Simulation summary

crystal; case; functional; transverse in-plane strain ε_trans [%]
Hf₂TiSnS₈; isolated sheet, uniaxial ΔL/L0 = +0.5% along the in-plane direction orthogonal to a shortest lattice vector; PBEsol; -0.091
WReS₃Se; isolated sheet, uniaxial ΔL/L0 = -3% along the in-plane direction orthogonal to a shortest lattice vector; PBE; 3.759
ordered In₀.₅Ga₀.₅Se; isolated sheet, uniaxially strained by +1.6% along a shortest lattice vector; PBEsol; -0.436
MgFeClBr₃; isolated sheet, uniaxial ΔL/L0 = +1% along the in-plane direction orthogonal to a shortest lattice vector; PBEsol; -0.250
molybdenum ditelluride; isolated sheet, uniaxially strained by +1.5% along a shortest lattice vector; PBE; -0.443
lead monoxide; isolated sheet, uniaxial ΔL/L0 = -2.4% along the in-plane direction orthogonal to a shortest lattice vector; r2SCAN; 0.659
TiBr3; sheet, +1.5% uniaxial strain along a shortest lattice vector; PBEsol; -0.262
TiSnSSe3; sheet, +2% uniaxial strain along a shortest lattice vector; r2SCAN; -0.593